Simulation summary

compound, case, theory, remark, result
SiH3 adsorbed on α-quartz SiO2(0001) with 9.7 geminal silanols per nm², "coverage 0.70 per nm², intact", ωB97M-V//r²SCAN+rVV10, the same calculation in r2SCAN+rVV10 missed its lab check, "E_slab+ads − E_slab − E_ads,free -0.21 eV"
otherwise clean GaN(11-20), "reaction H2O(g) + H* → OH* + H2(g) (exchange with a surface group; the molecule's H atom bonds to the surface group's H atom, and the rest of the molecule stays on the surface) at a surface Ga atom, 1.14 nm² surface cell", HSE06-D3(BJ)//r²SCAN+rVV10, not checked against measurements; the barrier may be largely the molecule's release from another site, activation energy from the adsorbed state 1.90 eV; energy of the activated complex with the isolated reactants taken as zero 0.22 eV; ΔE‡_rev (adsorbed products → TS) 0.83 eV
Co(CH3N(CH3)CH2CHN(CH3)CH3)Cl2* on Si-terminated CoSi2(111), -, RPBE//rev-vdW-DF2, "the same calculation in rev-vdW-DF2 missed its lab check; a bond is so stretched that an adsorbate may be little more than its pieces; some starts fell apart, so it may be short-lived", "formation energy relative to Co(s), CH4(g), NH3(g), HCl(g) and H2(g) 6.75 eV"
the reaction SiBrI* → SiBr* + I* on Si-terminated Mo3Si(110), -, rev-vdW-DF2, not checked against measurements, "energy change of the surface reaction, each species adsorbed on its own -0.14 eV"